DFT results

Task: estimate the DFT-PBEsol result for Ir2TaZr in P4/mmm.
Answer: density of states within about 0.4 eV of the Fermi level 0.742 states/eV per atom